Simulation summary

compound, space group, method, net moment [μB per atom]
Ga2MnTiY2B, No. 8, r²SCAN+rVV10, 0.42